{"compound": "TaNb₂N₃", "space_group": "P2₁/m, #11", "system": "uniaxial [001] strain of -2%", "method": "r²SCAN", "density of states N(E) averaged over approximately EF ± 0.4 eV [states/eV per atom]": 0.396, "strain energy per atom [meV per atom]": 0.820, "σ_uniaxial (tensile > 0) [GPa]": -1.047}
{"compound": "Fe5Pd", "space_group": "P-3m1", "method": "PBEsol", "remark": "not the ground state", "density of states N(E) averaged over approximately EF ± 0.4 eV [states/eV per atom]": 1.328, "spin polarisation of the electronic states near the Fermi level [%]": -47.72, "largest atomic spin magnetic moment [μB]": 2.737}
{"compound": "MnFe₆Co", "space_group": "I4/mmm, #139", "method": "revPBE", "density of states N(E) averaged over approximately EF ± 0.4 eV [states/eV per atom]": 0.912, "spin polarisation of the electronic states near the Fermi level [%]": 28.56, "largest atomic spin magnetic moment [μB]": 2.330}
{"compound": "TaW2MoS8", "space_group": "P3m1", "system": "+3% uniaxial strain along [1-100]", "method": "r²SCAN", "density of states N(E) averaged over approximately EF ± 0.4 eV [states/eV per atom]": 0.167}